Computed values

With r2SCAN+rVV10, we obtain for the etch step (*NH)2(*O)SiF + HCl(g) → (*NH)2SiClF + *OH (HCl breaking the Si-O back bond; NH in place of two of the site's O neighbours) on OH-terminated SiO2(101) (α-cristobalite, single silanols, 4.9 OH nm⁻²) (supercell cross-section 1.63 nm²) (remark: charges from the smooth valence density) a total Bader charge of the gas-derived atoms at the transition state of -0.02 e and a total Bader charge of the gas-derived atoms in the adsorbed product state of -0.09 e.
Calculations on the etch step CH3F(g) → CH3 (on 1 N) + F (on 1 Si) (CH3F breaking its C-F bond) on unpassivated β-Si3N4 (0001) surface (supercell cross-section 1.50 nm²) with r2SCAN+rVV10 (remark: the surface is metastable, as it has a lower form; charges from the smooth valence density) yield a total Bader charge of the gas-derived atoms at the transition state of -0.25 e and a total Bader charge of the gas-derived atoms in the adsorbed product state of -0.42 e.